| Formula | Symmetry | System | Theory | ZPL for capture of a valence-band hole (initial charge state +2) [eV] | Relaxation energy E_rel (hole capture, initial charge +2) [eV] | Average phonon energy for hole capture in charge state +2 [meV] | Lower limit on the Huang–Rhys factor for hole capture by a center of charge +2 | Classical barrier ΔEb for non-radiative hole capture in the +2 charge state [eV] | Free-to-bound emission peak (radiative hole capture, initial q = +2) [eV] |
|---|---|---|---|---|---|---|---|---|---|
| N3 W1 Y1 | P21/m | W-on-Y antisite defect | r²SCAN with HSE06 band edges | 1.43 | 0.56 | 63 | 8.8 | 0.34 | 0.87 |